Computed values

crystal & theory & remark & result \\
\hline
GaN(11$\bar{2}$0) [P6$_3$mc]/HfO$_2$(110) [Fm$\bar{3}$m] interface, lattice match 3 & r2SCAN+rVV10 & - & interface separation energy 1.56 J/m²; minimum interfacial distance 1.83 Å; interface dipole potential 1.48 eV \\
P63/mmc Ti(0001) on P-3m1 Sc2C(0001) & r2SCAN+rVV10 & - & interface separation energy 3.26 J/m²; minimum interfacial distance 2.93 Å; work function difference (film minus the substrate) 0.464 eV \\
Fm-3m BaO(100) on Pnma Ba3GeO(010) & r2SCAN+rVV10 & - & interface separation energy 0.639 J/m²; minimum interfacial distance 2.56 Å \\
ZnSb(100) [Pbca]/Ge(100) [Fd$\bar{3}$m] interface & r2SCAN+rVV10 & - & interface separation energy 1.27 J/m²; minimum interfacial distance 2.61 Å; interface dipole potential 0.0824 eV \\
Fm-3m MgS(100) on F-43m ZnS(100), fit 2 & r2SCAN+rVV10 & - & interface separation energy 1.02 J/m²; minimum interfacial distance 2.54 Å; interface dipole potential -0.797 eV \\
P42/mnm MgF2(100) on R-3c Ba3W2O9(11-23), fit 2 & r2SCAN+rVV10 & - & interface separation energy 0.702 J/m²; minimum interfacial distance 2.00 Å; interface dipole potential 1.04 eV \\
Ti(10$\bar{1}$1) [P6$_3$/mmc]/CaSnO$_3$(01$\bar{1}$2) [R$\bar{3}$] interface & r2SCAN+rVV10 & this method failed a lab check: work of separation & interface separation energy 3.63 J/m² \\
Pm-3m BaNbO3(111) on R-3c GaF3(0001), fit 2 & r2SCAN+rVV10 & this method failed a lab check: work of separation & interface separation energy 3.60 J/m² \\